Calculated properties

Q: What does PBE give for rock-salt hafnium(IV) carbide (pressurized to 10 GPa)?
A: The density of states within about 0.2 eV of the Fermi level is 0.133 states/eV per atom.